Calculated properties

## tetragonal As₂Ba₄O [I4mm]
MACE-MPA-0 (machine-learned potential) results
mean atomic volume: 34.0 Å³ per atom